NbPt (Amm2, orthorhombic), uniaxial strain ∥ [001]: -0.5% by GGA-PBEsol → wavenumber of the lowest-lying optical phonon at the Brillouin zone centre (negative if imaginary) 81.48 cm⁻¹
YRh2Sn (I4/mmm, tetragonal), +1.5% shear, axes [110] and [001] by GGA-PBEsol → wavenumber of the lowest-lying optical phonon at the Brillouin zone centre (negative if imaginary) 123.7 cm⁻¹
magnesium tungstate (I41/a, tetragonal) by PET-MAD-S 1.6 (machine-learned potential) → wavenumber of the lowest-lying optical phonon at the Brillouin zone centre (negative if imaginary) 56.04 cm⁻¹
A15 Ta3Au, uniaxial strain ∥ [001]: +1% by HSE → wavenumber of the lowest-lying optical phonon at the Brillouin zone centre (negative if imaginary) 73.98 cm⁻¹
Pt5ZnAl2 (Cmmm, orthorhombic) by SevenNet-l3i5 (machine-learned potential) → wavenumber of the lowest-lying optical phonon at the Brillouin zone centre (negative if imaginary) 34.04 cm⁻¹
Zn3Al2S5Se (R3), -1.5% biaxial strain in the (0001) plane by r²SCAN → wavenumber of the lowest-lying optical phonon at the Brillouin zone centre (negative if imaginary) 78.54 cm⁻¹, relative permittivity ε_r (electronic contribution, averaged over directions) 5.128, long-wavelength refractive index n_∞ averaged over polarisation directions 2.264, optical birefringence (extraordinary minus ordinary) 0.029
Sr3Al2As3P (C2, monoclinic), uniaxial strain ∥ [100]: -1.2% by r²SCAN → wavenumber of the lowest-lying optical phonon at the Brillouin zone centre (negative if imaginary) 58.44 cm⁻¹
MgGa2SnN4 (Pmm2, orthorhombic) by DFT-LDA → wavenumber of the lowest-lying optical phonon at the Brillouin zone centre (negative if imaginary) 131.1 cm⁻¹